Calculated properties

amorphous phase of In-Ga-Zn-O with 2:1:1 cation stoichiometry, In atom (bonded to 6 O; 3.78 Å from the defect) at an O vacancy with one H 2.6 Å away (charge -1; as H on metal; the missing O was bonded to 3 In; the metals nearest to the vacant site are In at 1.7 Å, In at 1.8 Å, In at 2.3 Å, In at 3.1 Å and Ga at 3.4 Å); r²SCAN (remark: not checked against measurements; a learned potential made the glass; it may ionize in a larger cell; metals trap two of the electrons, and in HSE06 such forms are almost never as stable as charge +1; without the cell's charged background, about 0.2 eV higher per unit of positive charge; with the core hole its sign may differ); initial-state In 1s binding-energy shift (relative to its element's mean in the defect-free film): 0.29 eV; initial-state In 1s binding-energy shift (relative to the same atom without the defect): -0.09 eV
baddeleyite (ZrO₂), germanium–nitrogen defect pair (Ge_Zr–N_O), charge +3, on the O site with 3 Zr at 2.05 to 2.16 Å, atom: Zr with 6 O at 2.03 to 2.25 Å and 1 N at 2.50 Å, 2.3 Å from the defect; PBEsol ΔSCF on r²SCAN geometries (remark: such values missed their lab check, which had only other elements); core-level Zr 3d binding-energy shift (relative to the perfect crystal): 0.53 eV
protonolysis channel of the gas-phase RhCl(PF₃)₂ + (CH₃)₂NNH₂ reaction leading to Rh(CH₃N(CH₃)NH)(PF₃)₂ + HCl; PW6B95-D3(BJ)//ωB97X-D3(BJ) (remark: the same calculation in ωB97M-V missed its lab check on activation energies; the saddle lies below the separated products); activation enthalpy at 298 K (from separated reactants, singlet path): -47.7 kJ/mol
a-HfO₂/ML-MoS₂, S atom (bonded to 3 Mo at 2.35 to 2.37 Å; 3.1 Å from the defect's centre; 1.5 Å into the monolayer MoS2 from the other interface) at an S vacancy (charge -1; spin moment 1 μB; 1.5 Å into the monolayer MoS2 from the interface) in a stack; PBEsol ΔSCF on HSE06+D3(BJ) geometries (remark: atoms' shifts narrowly missed their lab check; one small model of the interface); initial-state part of the S 2p shift (relative to the same atom without the defect): -0.58 eV; final-state (screening) part of the S 2p shift (relative to the same atom without the defect): 0.12 eV